[DFT (PBEsol)] monoclinic In2WO6 (C2/m): mean electron effective mass = 0.28 electron masses
[DFT (PBEsol)] monoclinic Ba2La2Cu2Se3S3 (Pm), +4.5% (001) biaxial strain: mean electron effective mass = 0.68 electron masses
[r2SCAN meta-GGA] ZnS (P3m1), -1.6% biaxial strain in the (11-20) plane: mean electron effective mass = 0.20 electron masses [expt.: unstrained ZnS (phase not stated): electron mass = 0.27 m_e (300 K, zincblende and wurtzite not distinguished)]
[GLLB-SC] orthorhombic B8P6SbAs (Amm2): mean electron effective mass = 0.31 electron masses
[DFT-LDA] orthorhombic Al2STe2 (Imm2): mean electron effective mass = 0.36 electron masses
[DFT (PBEsol)] orthorhombic Lu3AlO6 (Cmc21), +2.4% (100) biaxial strain: mean electron effective mass = 0.35 electron masses
[MS0] cubic Pb2AlNbO6 (Fm-3m): mean electron effective mass = 0.58 electron masses
[HSE06 hybrid DFT] PbIn2SnO6 (R-3): mean electron effective mass = 0.30 electron masses
[r2SCAN meta-GGA] Cu3NbSe3Te (R3m): mean electron effective mass = 1.03 electron masses
[DFT-LDA] Al4B2N4AsP (Cm): mean electron effective mass = 0.32 electron masses
[HSE06+D3] TiSnPtS6 (R3): mean electron effective mass = 1.17 electron masses
[DFT (PBEsol)] tetragonal Sr2TeSe2 (I4/mmm): mean electron effective mass = 0.30 electron masses
[DFT (PBEsol)] orthorhombic Y3GaO6 (Cmc21), uniaxial [100] strain of +2.4%, laterally clamped: mean electron effective mass = 0.45 electron masses
[HSE06 hybrid DFT] monoclinic Rh2BiAsS2 (P21): mean electron effective mass = 0.72 electron masses
[HSE06+D3(BJ)] C6H2B2Cl2Se4 (P-1), -1% biaxial strain in the (001) plane: mean electron effective mass = 1.17 electron masses
[rVV10] monoclinic C8H8I4 (P21/c), lattice parameters set to C8H8Br4 values: mean electron effective mass = 1.35 electron masses
[DFT (PBEsol)] tetragonal AuAlS2 (I-42d): mean electron effective mass = 0.14 electron masses
[DFT (PBEsol)] ZnGaAlS4 (I-4): mean electron effective mass = 0.25 electron masses
[r2SCAN+D3(BJ)] orthorhombic C4H10N2O4 (Pccn), +2% (010) biaxial strain: mean electron effective mass = 2.90 electron masses
[r2SCAN+D3(BJ)] monoclinic C6H10F6N2Si (P2/c), at a pressure of 2 GPa: mean electron effective mass = 1.97 electron masses
[r2SCAN+D3(BJ)] C4F6 (R-3m), at 3 GPa (remark: doubtful): mean electron effective mass = 3.97 electron masses
[r2SCAN+rVV10] CS2 (P42/mnm), +2.25% biaxial strain in the (001) plane, other dimensions held (remark: doubtful): mean electron effective mass = 1.49 electron masses
[HISS] orthorhombic Tl2FeSe2 (Ibam) (remark: not the ground state): mean electron effective mass = 1.23 electron masses
[HSE06 hybrid DFT] rhombohedral InTlF6 (R-3): mean electron effective mass = 0.50 electron masses